| formula | space group | case | theory | theoretical bandgap energy [eV] | measured |
|---|---|---|---|---|---|
| Hf2IrCo2 | - | (100) film, about 10 Å thick (on the ordered crystal's own axes), with Ru for the outermost Co | PBEsol | 0.00 | - |
| tetragonal Zr₄CaSr₃O₁₂ | P-42m | - | PBEsol | 3.75 | - |
| monoclinic Ta₂PtS₆ | C2/m | 2D form, 1L nanosheet | rVV10 | 0.00 | - |
| K3Na3Cd3Sn2PbS12 | C2 | - | HSE06 | 2.59 | - |
| CsK2Cl3 | Immm | - | HSE06 | 6.15 | - |
| trigonal Mg₂SrAs₂ | P-3m1 | (10-11) surface, 6.8 Å thick | r2SCAN | 2.01 | - |
| tetragonal Pt₅Fe | P4/mmm | (110) surface, 3.9 Å thick | PBEsol | 0.00 | - |
| Cd5SSeTe3 | R3m | (11-20) surface, 4.4 Å film | PBEsol | 1.99 | - |
| hexagonal Fe₆BSiGe | P-6 | - | r2SCAN | 0.00 | - |
| CsKO8Cl2 | R-3m | - | LAK | 6.46 | - |
| antifluorite Mg2Ge | Fm-3m | (110) surface, 9.0 Å film | HISS | 0.96 | bulk Mg2Ge (Fm-3m): band gap = 0.57 eV (0 K, indirect) |
| Ta2AlC MAX phase | P63/mmc | (10-10) surface, 8.0 Å film | HSEsol+SOC | 0.00 | bulk Ta2AlC (211 MAX phase, P63/mmc): band gap = 0 eV (a metal, no gap) |